## reaction Ni(acac)2* → Ni(acac)* + acac* on Ni/Si-terminated NiSi(111) precovered with 2.6 H per nm², 1.54 nm² cell, acac: acetylacetonate
rev-vdW-DF2 results
remark: this method missed its lab check on clean surfaces' barriers; the layer rearranges into a higher form than its reference, and a lower one may exist; the path may rise further; only an estimate, as no saddle converged; DFT didn't follow the whole path
activation barrier relative to the adsorbed reactant: 0.70 eV
saddle-point energy with respect to the gaseous reactant: -1.79 eV

## monoclinic ZrO2, substitutional N impurity at the O site next to a substitutional Nb impurity at the Zr site, charge -1, spin 1/2, on the O site with 4 Zr at a mean 2.21 Å, about C1 symmetry, nucleus: Nb with 6 O at 2.03 to 2.28 Å and 1 N at 2.04 Å, part of the defect and with the most spin
PBEsol on HSE06 geometries results
remark: not checked against measurements
eQV_zz/h of the ⁹³Nb nucleus: 78.6 MHz